First-principles data

KNaS3 (space group Cmc21)
functional: r2SCAN+rVV10
theoretical minimum direct band gap: 1.62 eV

SrNb4O8 (space group Cm, monoclinic)
functional: DFT-r2SCAN
mean atoms-in-molecules (AIM) charge on Sr: 1.60 e
mean atoms-in-molecules (AIM) charge on Nb: 2.12 e
mean atoms-in-molecules (AIM) charge on O: -1.26 e

GdZnPO (space group R-3m, rhombohedral)
functional: DFT-HSE06
theoretical minimum direct band gap: 2.07 eV

CoV2O6 (space group C2/c, monoclinic)
functional: r2SCAN+U
magnetic Curie temperature: 3.1 K
mean-field ordering temperature: 5.5 K
Weiss temperature: 5.5 K
bandwidth of the spin-wave dispersion: 2.1 meV
spin wave stiffness parameter D_sw: 2.3 meV Å²
A_exch: 0.02 pJ/m

Ti4SnC2 (space group R-3m, rhombohedral)
functional: DFT-r2SCAN
unscreened free-carrier plasma energy ħω_p: 3.51 eV
smallest principal value of unscreened ħω_p: 1.73 eV
lowest plasmon energy: 16.16 eV
solar-weighted absorptance of an optically thick sample: 47 %
fraction of daylight transmitted by a 10-nm-thick film: 33 %
hyperbolic spectral bandwidth Δ(ħω): 0.00 eV

Sr3Zn2Sn4 (space group C2/m)
functional: DFT-r2SCAN
σ_abs/V for a small spherical nanoparticle in water at λ = 400–700 nm: 13 μm²/μm³
σ_abs/V for a small spherical nanoparticle in water at λ = 700–1350 nm: 4.5 μm²/μm³

K3PaSe4 (space group Cmmm, orthorhombic)
functional: r2SCAN+rVV10
energy offset between the first and second valence bands: 0.25 eV

LiIr3 (space group Imm2)
functional: DFT-r2SCAN
real dielectric function ε_1(633 nm): -5.0
absorptive part ε_2 of the complex permittivity for 633 nm light: 36

Ca6IrZn2 (space group P2_1/c, monoclinic)
functional: DFT-r2SCAN
V_zz(Zn): 2.03 ×10²¹ V/m²
asymmetry parameter η of the Zn EFG tensor: 0.87
size of the Zn NMR quadrupolar coupling C_Q: 5.99 MHz
highest Zn NQR frequency: 1.62 MHz

Ca2SmTaO6 (space group Pc)
functional: DFT-r2SCAN
formation enthalpy: -3.44 eV per atom

Cd3PuO6 (space group P-1, triclinic)
functional: r2SCAN+U
mean atoms-in-molecules (AIM) charge on Cd: 1.34 e
mean atoms-in-molecules (AIM) charge on Pu: 2.67 e
mean atoms-in-molecules (AIM) charge on O: -1.12 e

Ti4Cr2Ge5 (space group Ibam)
functional: DFT-r2SCAN
mean Bader atomic volume of titanium: 11.0 Å³
mean Bader atomic volume of chromium: 11.7 Å³
mean Bader atomic volume of germanium: 19.9 Å³

CaVO3 (space group P-1, triclinic)
functional: r2SCAN+U
bulk modulus K: 136 GPa

AgSb2TeS3 (space group R-3m, rhombohedral), 121Sb Mössbauer spectrum
functional: r2SCAN+rVV10
average Mössbauer isomer shift (IS) referenced to InSb: -6.50 mm/s

PaSnI6 (space group C2/m)
functional: r2SCAN+rVV10
d_NN(Pa–I): 3.01 Å
d_NN(Sn–I): 3.14 Å

Na2NbI6 (space group R-3, rhombohedral)
functional: r2SCAN+rVV10
d_NN(Nb–I): 2.82 Å
d_NN(Na–I): 3.13 Å

CaLaGa (space group Cmcm, orthorhombic)
functional: DFT-r2SCAN
worst-axis ρ_0λ: 78.3 ×10⁻¹⁶ Ω m²
spin polarisation of the current: 40 %

Ba2LuBiO6 (space group R-3, rhombohedral)
functional: DFT-r2SCAN
occupation n_5p per Ba atom: 5.9
barium 5p band centre (filled states only, valence band top at zero): -10.61 eV
occupation n_5d per Lu atom: 1.4
lutetium 5d band centre (filled states only, valence band top at zero): -2.35 eV
occupation n_4f per Lu atom: 14
lutetium 4f band centre (filled states only, valence band top at zero): -1.50 eV

CaGa2O4 (space group Ama2, orthorhombic)
functional: r2SCAN shifted to the HSE06 gap
index of refraction for a-polarized light (589 nm): 1.75
refractive index along the b axis at 589 nm: 1.77
RI at 589 nm (along c): 1.79
expt.: CaGa2O4 (phase not stated): refractive index = 1.751 (at 589 nm, least principal value)

Zr6RhZn5 (space group Immm, orthorhombic)
functional: DFT-r2SCAN
interband part of Im ε(ω) at a photon energy of 0.5 eV: 72
interband part of Im ε(ω) at a photon energy of 0.75 eV: 50
interband part of Im ε(ω) at a photon energy of 1 eV: 41
interband part of Im ε(ω) at a photon energy of 1.25 eV: 31
interband part of Im ε(ω) at a photon energy of 1.5 eV: 25
interband part of Im ε(ω) at a photon energy of 2 eV: 24

Ba2Sn3Ge (space group Pmm2)
functional: DFT-r2SCAN
interband part of Im ε(ω) at a photon energy of 3 eV: 10
interband part of Im ε(ω) at a photon energy of 5 eV: 5.9

NaCuC2 (space group P4/mmm, tetragonal)
functional: DFT-r2SCAN
theoretical band gap: 1.05 eV

Na4Ra3P4 (space group Immm, orthorhombic)
functional: r2SCAN+rVV10
conduction-band effective mass: 0.50 mₑ

YMgSi2 (space group Pnma)
functional: DFT-r2SCAN
V_zz(Y): -4.76 ×10²¹ V/m²
asymmetry parameter η of the Y EFG tensor: 0.45
V_zz(Mg): 0.41 ×10²¹ V/m²
asymmetry parameter η of the Mg EFG tensor: 0.71
size of the Mg NMR quadrupolar coupling C_Q: 2.00 MHz
highest Mg NQR frequency: 0.554 MHz

HfTaGa (space group Ima2, orthorhombic)
functional: DFT-r2SCAN
closest Ga–Ga contact distance: 2.58 Å
d_NN(Ta–Ga): 2.74 Å
d_NN(Hf–Ga): 2.76 Å

SrCa (space group P4/nmm, tetragonal)
functional: DFT-r2SCAN
unscreened free-carrier plasma energy ħω_p: 3.45 eV
lowest plasmon energy: 4.26 eV
width of the transparency window above the plasmon: 0.00 eV
Q_LSP (−ε′/ε″) at 633 nm: 1.9
solar-weighted absorptance of an optically thick sample: 28 %
fraction of daylight transmitted by a 10-nm-thick film: 65 %

C12H16Cu3N16O2 (space group C2/m, monoclinic)
functional: r2SCAN+rVV10
VB1–VB2 splitting in the spin channel of the VBM: 0.00 eV

Sc3Ga2Ge3 (space group I4cm, tetragonal)
functional: DFT-r2SCAN
elastic shear modulus: 41.1 GPa
Young's modulus of elasticity: 106 GPa
Poisson coefficient: 0.29
crystal density: 5.61 g cm⁻³
bulk modulus under hydrostatic loading: 85.5 GPa
A_U: 0.35

CaEu2SbO6 (space group P2_1/c, monoclinic)
functional: DFT-HSE06
theoretical band gap: 0.00 eV

Sc5Co4Sn (space group P4/mmm), 119Sn Mössbauer spectrum
functional: DFT-r2SCAN
isomer shift at Sn nuclei (CaSnO3 or SnO2 standard): 1.88 mm/s
Sn quadrupole splitting: 0.96 mm/s
V_zz(Sn): -11.6 ×10²¹ V/m²
asymmetry parameter η of the Sn EFG tensor: 0.00

K2Na2IO6 (space group C2/m)
functional: DFT-r2SCAN
electron effective mass along a direction 4° from [101]: 8.3 mₑ
electron effective mass m_e* along the b direction: 16 mₑ

Fe2CoAl (space group P4mm, tetragonal)
functional: DFT-r2SCAN
mean atoms-in-molecules (AIM) charge on Fe: -0.29 e
mean atoms-in-molecules (AIM) charge on Co: -1.02 e
mean atoms-in-molecules (AIM) charge on Al: 1.60 e